Computed values

DD-r2SCANH with spin-orbit coupling gives intermetallic RbSnBi (I-42d, #122) a smallest vertical gap relative to the band gap Eg, both from DD-r2SCANH of 0.03 eV.